Relaxed structures from a DFT study of N on O's site near the interface of amorphous HfO2 on amorphous InGa3Zn2O8

They can include metastable forms and reference structures, such as a clean host or a free molecule. Learned potentials proposed many of the starting structures, and made any amorphous part.

A periodic cell (Ga60Hf80In20NO319Zn40, charge +1), relaxed in HSE06:
520
Lattice="11 11 0 -11 11 0 0 0 25.96" pbc="T T T"
O -4.701 8.366 0.004
O 6.321 8.353 0.004
Ga 0.855 4.835 0.217
Ga 0.857 15.861 0.151
O 0.609 1.323 0.394
O 0.611 12.317 0.381
Ga -9.199 9.334 0.555
Ga 1.816 9.323 0.575
O 4.495 5.742 0.744
O -6.707 10.981 0.652
O 4.288 10.984 0.668
O 4.505 16.74 0.706
O 0.588 18.975 0.738
O 0.608 7.963 0.785
O -7.548 8.458 0.899
O 3.47 8.458 0.928
O -0.752 16.838 0.908
O -0.746 5.817 0.968
Zn -6.258 12.886 0.994
Zn 4.744 12.898 0.982
In -1.281 2.437 1.109
In -1.286 13.434 1.082
O -3.325 9.956 1.333
O 7.688 9.96 1.312
O 1.823 5.487 1.702
O -3.822 5.861 1.706
Zn -3.742 11.854 1.706
Zn 7.263 11.85 1.708
O 1.811 16.493 1.653
O -3.807 16.864 1.676
Zn -3.926 7.961 1.796
Zn 7.084 7.965 1.801
In 9.753 9.833 1.849
In -1.248 9.833 1.855
O -10.018 10.331 1.925
O 1.002 10.334 1.933
Ga -6.511 9.77 2.086
Ga 4.498 9.775 2.108
Ga -9.625 12.283 2.138
Ga 1.377 12.277 2.131
O -4.798 13.619 2.139
O 6.2 13.615 2.135
Zn -5.291 15.584 2.086
Zn 5.701 15.579 2.085
O -7.871 13.014 2.179
O 3.129 13.019 2.169
Ga 0.486 17.76 2.234
Ga 0.504 6.757 2.282
O -1.949 7.793 2.329
O -1.943 18.802 2.333
O 0.566 3.021 2.397
O 0.566 14.008 2.384
In 3.443 17.765 2.437
Ga -2.111 5.592 2.536
In 3.456 6.767 2.471
O -1.676 11.869 2.474
O 9.315 11.866 2.486
O -2.125 14.715 2.533
Ga -2.113 16.594 2.524
O -2.129 3.713 2.557
Zn 2.624 3.831 2.709
Zn 2.605 14.838 2.679
O -5.797 8.074 2.851
O 5.221 8.078 2.874
O -5.255 11.051 2.986
O 5.763 11.053 2.997
O 1.683 18.845 3.12
O 1.702 7.85 3.155
O 4.211 15.917 3.349
O 4.229 4.914 3.373
O -7.698 10.165 3.437
O 3.319 10.175 3.461
O -0.423 16.772 3.519
O -0.419 5.781 3.563
Zn -3.459 13.86 3.622
Zn 7.528 13.858 3.632
Ga -9.526 9.649 3.717
Ga 1.491 9.656 3.727
Zn -6.981 11.995 3.704
Zn 4.033 12.017 3.696
Ga 0.165 4.063 3.898
Ga 0.158 15.057 3.874
O -0.727 9.651 3.992
O -0.722 20.659 3.99
O 1.156 11.743 4.058
O -9.845 11.754 4.06
O -2.834 6.06 4.281
O -2.839 17.07 4.265
In -1.961 7.956 4.483
Ga -4.266 10.65 4.459
Ga 6.74 10.661 4.482
In -0.926 11.805 4.504
In 10.073 11.806 4.512
O 1.889 15.274 4.545
In -1.952 18.963 4.484
O 1.899 4.264 4.57
Ga -5.57 7.879 4.697
Ga 5.45 7.887 4.723
O -3.915 8.884 4.655
O 7.098 8.896 4.676
O 3.463 6.904 4.882
O -2.989 11.967 4.93
O 8.012 11.983 4.949
O 3.457 17.904 4.859
O -0.754 2.968 5.049
O -0.762 13.966 5.029
O -4.405 14.585 5.079
O 6.574 14.585 5.083
Ga 3.448 16.059 5.142
Ga 3.458 5.061 5.157
O -7.324 12.953 5.275
O 3.678 12.952 5.278
Ga -3.796 5.203 5.547
Ga -3.784 16.207 5.541
O 1.606 9.314 5.581
O 1.602 20.311 5.566
O 5.897 6.449 5.728
O -5.111 6.451 5.713
O -5.133 11.238 5.966
O 5.872 11.241 5.99
In 1.898 12.226 6.003
In -9.113 12.268 6.013
Ga 2.756 8.038 6.122
Ga 2.752 19.037 6.1
Zn -5.932 13.902 6.153
Zn 5.055 13.904 6.178
O -6.44 8.706 6.309
O 4.57 8.698 6.336
O -1.28 7.9 6.438
O -1.257 18.904 6.429
O -0.196 0.344 6.548
O -0.198 11.33 6.54
Zn -0.006 9.327 6.663
Zn 0.011 20.336 6.675
Ga -0.564 3.409 6.819
O 4.078 4.532 6.82
Ga -3.547 12.093 6.757
Ga 7.452 12.114 6.779
Ga -0.544 14.405 6.796
O 4.059 15.54 6.817
Ga -6.279 10.387 7.09
Ga 4.736 10.381 7.117
O -3.037 16.196 7.245
O 1.041 2.649 7.328
O -3.066 5.2 7.262
O -0.479 5.155 7.308
O 1.053 13.625 7.296
O -0.456 16.146 7.291
Zn 5.661 7.234 7.433
Zn -5.336 7.261 7.404
O -7.985 11.025 7.374
O 3.019 11.002 7.38
O -1.914 2.334 7.592
Ga -1.894 6.626 7.612
O -4.673 13.322 7.554
O -1.898 13.323 7.559
O 6.323 13.334 7.576
Ga -1.887 17.639 7.604
O 2.032 7.452 7.703
O 2.036 18.461 7.685
O -2.681 10.766 7.785
O 8.316 10.778 7.798
O -3.595 7.667 8.226
O 7.414 7.667 8.202
Ga -1.069 11.65 8.197
Ga 9.934 11.648 8.209
Zn 0.903 5.924 8.277
Zn 0.919 16.932 8.255
O -5.219 10.402 8.575
O 5.781 10.41 8.609
In -3.294 14.608 8.647
In -3.32 3.632 8.686
Ga 4.241 4.686 8.739
O 0.374 9.845 8.652
Ga 4.206 15.694 8.747
O 0.395 20.87 8.655
Ga -3.566 9.43 8.848
Ga 7.441 9.421 8.839
O -6.453 6.702 8.872
O 4.535 6.658 8.902
Ga 2.186 10.335 8.886
Ga -8.806 10.396 8.903
Zn 1.768 2.704 9.035
Zn 1.82 13.641 8.98
O -7.232 13.919 9.146
O 3.791 13.889 9.137
O -0.83 6.938 9.208
Zn -5.465 12.498 9.156
Zn 5.482 12.553 9.193
O -0.803 17.941 9.181
Ga 2.83 7.406 9.442
Ga 2.856 18.433 9.406
O -4.963 15.645 9.493
O 5.998 15.671 9.531
O 2.395 16.489 9.546
O 2.329 5.515 9.603
O -7.548 9.221 9.556
O 3.456 9.182 9.554
Ga -0.316 8.723 10
O -9.014 11.835 9.982
O 1.976 11.775 9.965
O -1.055 12.019 10.036
O 9.932 12.026 10.043
Ga -0.271 19.744 10.012
O -2.086 9.384 10.149
O 8.941 9.351 10.119
O -3.755 13.009 10.051
O 7.17 13.104 10.119
In 6.304 6.613 10.229
In -4.691 6.656 10.185
O -2.113 15.156 10.396
O -2.163 4.204 10.454
O -4.606 8.844 10.478
O 6.401 8.82 10.464
O 1.309 7.913 10.592
Ga -1.453 16.884 10.624
O 1.353 18.869 10.562
Ga -1.46 5.9 10.679
Ga -6.156 9.902 10.674
Ga 4.851 9.891 10.665
O -6.144 11.719 10.746
O 1.174 14.159 10.72
O 1.099 3.201 10.767
O 4.828 11.709 10.775
Ga -2.666 11.865 11.001
Ga 8.322 11.971 10.982
Zn 0.523 11.435 11.133
Zn 0.533 0.557 11.175
O -2.868 6.899 11.168
In 3.326 13.021 11.193
In -7.6 13.078 11.161
O -2.852 17.867 11.151
Ga 1.88 15.846 11.325
Ga 1.841 4.872 11.4
Zn -3.713 14.389 11.537
Ga 7.927 8.841 11.64
Zn 7.284 14.52 11.617
O 0.027 16.357 11.554
O 3.52 4.09 11.703
O -0.031 5.388 11.685
Ga -3.092 8.82 11.696
O 3.542 15.044 11.665
O 0.149 20.687 11.802
O 5.127 6.623 11.929
O -5.903 6.653 11.877
O 0.05 9.657 11.883
In -0.672 14.102 11.87
In -0.66 3.161 12.075
O -3.365 10.682 12.227
O 7.666 10.737 12.165
O -6.548 9.387 12.378
O 4.451 9.354 12.364
Ga 1.178 19.094 12.446
Ga 1.105 8.11 12.485
O -2.534 13.018 12.481
O 8.444 13.117 12.49
Ga 4.797 4.995 12.615
Ga 4.725 16.048 12.553
O 2.079 6.417 12.813
O 0.077 12.333 12.813
O 2.099 17.337 12.782
O 0.136 1.34 12.935
O 2.858 12.032 12.945
O -8.055 12.103 12.922
N -4.868 14.747 12.982
O 6.183 15.055 13.029
Zn -5.365 8.07 13.164
Zn 5.661 8.066 13.175
O 1.272 3.833 13.336
O 7.558 8.307 13.321
O 1.26 14.75 13.344
O -0.408 18.486 13.257
O -0.444 7.473 13.399
O -3.457 8.25 13.382
Zn 10.425 10.456 13.435
Zn -0.603 10.532 13.498
O -1.372 15.244 13.514
Zn -7.599 10.298 13.591
Zn 3.437 10.273 13.61
Hf 0.187 16.56 13.684
O -1.319 4.261 13.781
Hf 0.218 5.596 13.848
Hf 7.469 11.86 14.044
O 2.131 19.618 14.039
Hf 1.787 2.132 14.127
O 2.039 8.701 14.068
Hf -3.587 11.85 14.09
Hf 1.59 12.993 14.123
O -4.142 15.282 14.115
O 4.292 5.317 14.419
O 4.192 16.189 14.377
Zn -2.053 18.678 14.448
Zn -2.073 7.544 14.504
Hf 3.145 6.98 14.674
O 8.9 10.705 14.685
Hf 3.109 17.895 14.71
O -2.045 10.798 14.763
O 5.82 12.993 14.807
O -6.086 7.837 14.948
O 4.898 7.981 14.968
O 0.561 10.986 15.113
O -5.262 12.894 15.051
Hf 5.611 14.958 15.104
O -4.822 10.477 15.211
O 6.162 10.602 15.246
O 0.314 21.471 15.152
O 1.63 5.755 15.329
O 8.61 13.147 15.301
O -2.487 13.188 15.324
Hf -2.338 15.225 15.299
O 1.444 16.776 15.324
O -1.197 16.996 15.261
O -7.932 10.78 15.439
Hf -5.725 14.836 15.4
O 3.272 10.591 15.517
O 3.193 13.414 15.483
O -7.834 13.892 15.493
O -3.783 5.018 15.629
O -0.951 5.969 15.61
O 0.701 1.92 15.822
Hf -1.927 4.128 15.763
O 0.526 13.389 15.89
O 7.947 8.005 16.107
Hf 1.537 9.505 16.14
Hf 9.999 11.797 16.089
O -2.977 7.888 16.166
Hf 4.704 11.84 16.182
Hf -1.022 12.016 16.156
Hf 1.583 20.392 16.172
Hf -4.816 8.727 16.346
Hf -6.262 11.566 16.311
Hf 6.138 8.898 16.379
O -3.928 15.863 16.378
O 2.659 7.723 16.584
O 2.764 18.707 16.57
O -0.023 8.142 16.721
O -0.124 18.951 16.791
O -0.042 4.037 16.949
Hf 0.159 16.956 16.87
Hf 0.634 6.21 17.028
O -1.065 15.262 16.99
O 5.313 14.953 17.098
Hf 1.904 2.979 17.194
Hf 2.056 13.833 17.153
O -6.017 15.066 17.378
O -6.203 9.769 17.472
O -0.936 10.442 17.473
O -5.483 7.206 17.618
O 5.351 7.324 17.613
O 9.979 10.352 17.553
O -2.548 4.27 17.698
O 4.833 9.878 17.74
O 6.077 12.22 17.658
Hf -4.142 5.605 17.827
Hf -1.893 8.541 17.777
O -4.98 12.198 17.762
O 1.731 15.659 17.847
Hf -1.95 19.481 17.772
O -1.412 1.827 17.865
O 2.154 10.041 17.92
O -8.85 10.051 17.911
O -7.513 12.716 17.859
O 3.589 12.748 17.925
O 2.11 4.856 17.996
O -3.607 9.644 18.002
O 7.365 9.595 18.007
O -1.492 12.841 17.983
Hf -4.559 16.733 18.043
Hf -7.343 8.083 18.407
Hf 3.586 8.195 18.418
O 1.067 12.758 18.544
O -2.859 17.708 18.617
O 1.067 1.791 18.656
O -2.753 6.843 18.682
Hf 5.363 13.811 18.839
Hf -0.912 3.64 18.854
O -0.252 5.765 18.865
Hf -5.793 13.757 18.942
Hf -0.696 14.541 18.915
O -0.228 16.731 18.911
O 1.651 7.559 19.047
O 1.71 18.621 19.15
Hf 6.468 10.959 19.277
Hf -0.86 11.377 19.283
Hf -8.339 11.453 19.348
Hf 10.105 11.456 19.26
Hf -4.458 11.014 19.373
Hf 2.748 11.426 19.373
O 6.128 15.73 19.441
O 3.765 17.243 19.466
O 3.845 6.435 19.649
O -0.879 8.488 19.565
O -0.989 19.295 19.585
O -4.901 15.633 19.657
Hf 1.753 16.672 19.841
Hf 1.774 5.651 19.893
O -4.066 13.071 19.919
O 6.985 13.083 19.858
O -2.198 15.356 19.9
O -7.395 9.426 19.995
O -6.372 11.945 20.042
O 4.7 11.91 20.028
O 3.336 9.453 20.11
O -10.223 10.679 20.133
O 8.407 10.782 20.14
O -2.13 4.507 20.215
O -2.555 10.811 20.186
O 0.844 10.765 20.198
O 0.719 3.936 20.321
Hf -1.545 6.469 20.425
O 4.219 14.399 20.42
O 0.802 14.877 20.351
Hf -1.611 17.364 20.364
O -1.127 2.096 20.479
O -1 13.027 20.492
O -6.95 14.427 20.477
Hf 0.921 8.762 20.584
Hf 0.773 19.703 20.587
O 6.171 9.719 20.966
O -4.762 9.816 21.049
O 2.424 12.569 21.125
Hf 4.708 16.303 21.127
O -8.683 12.541 21.175
Hf 4.642 5.294 21.251
O 0.376 6.786 21.28
O -2.904 7.678 21.334
Hf 7.655 14.287 21.319
Hf -3.404 14.369 21.314
O 0.325 17.703 21.297
O -2.917 18.61 21.345
Hf 0.559 2.355 21.547
Hf 0.633 13.258 21.581
O 2.61 5.598 21.747
O 2.658 16.633 21.667
Hf -6.578 9.06 21.841
Hf 8.111 9.579 21.826
O -5.703 7.176 21.912
Hf 4.389 9.037 21.902
Hf -2.825 9.606 21.875
O -4.398 4.893 21.975
O 5.279 7.163 22.028
O -0.666 9.485 21.977
Hf 4.251 13 22.02
O 2.278 19.439 22.049
O -0.758 20.461 21.959
Hf -6.841 12.998 22.059
O -4.49 15.877 22.096
O 2.298 8.417 22.155
O -2.011 16.393 22.234
O -1.905 5.641 22.424
O -6.794 10.957 22.539
O 4.244 10.954 22.546
O -4.828 13.186 22.518
O 6.244 13.15 22.525
Hf -3.761 6.646 22.918
O -6.854 14.967 22.945
O 4.205 14.974 22.871
Hf -3.803 17.628 22.919
O -2.302 2.823 22.985
O -2.355 13.777 22.953
Hf 1.654 17.768 23.038
Hf 1.618 6.749 23.102
O 0.467 3.497 23.161
O 0.457 14.451 23.152
O 0.392 0.947 23.251
O 0.48 11.912 23.255
O -3.746 8.668 23.52
O 7.223 8.658 23.506
O 8.661 10.73 23.502
O -2.272 10.72 23.552
Hf -0.28 10.14 23.812
Hf -0.342 21.16 23.768
Hf -1.374 4.409 23.925
Hf -1.385 15.36 23.872
O 0.336 19.203 23.929
O 0.31 8.178 23.981
O -6.728 8.9 24.003
O 4.291 8.919 24.037
O -7.861 12.688 24.047
O 3.165 12.704 24.036
O -5.205 5.968 24.44
O 3.112 6.364 24.408
Hf -3.929 13.18 24.398
Hf 7.104 13.196 24.425
O 3.113 17.353 24.37
O 0.311 5.781 24.54
O 5.802 5.96 24.5
O 0.314 16.779 24.456
Hf -7.096 10.831 24.563
Hf 3.92 10.856 24.576
O -2.418 17.401 24.556
Hf 1.243 2.181 24.683
O -2.475 6.476 24.689
O -4.927 11.28 24.666
O 6.068 11.298 24.698
Hf 1.266 13.191 24.691
Hf 4.119 4.481 24.829
Hf 4.137 15.484 24.761
O -9.097 10.275 24.96
O 1.913 10.256 24.971
O -2.987 3.908 25.107
O -2.967 14.87 25.096
Hf 7.49 9.945 25.151
Hf -3.494 9.953 25.172
Hf -0.813 7.343 25.431
Hf 4.644 7.45 25.38
Hf -6.361 7.451 25.355
O -5.603 13.994 25.405
O 5.404 14.004 25.39
Hf -0.794 18.343 25.352
O 2.317 3.812 25.504
O -0.334 14.492 25.529
O 2.328 14.832 25.46
O -1.4 20.372 25.508
O -0.34 3.489 25.552
O -1.372 9.389 25.572
Zn -3.81 5.492 25.804
Zn -3.758 16.466 25.784
O -2.814 12.251 25.889
O 8.21 12.268 25.894
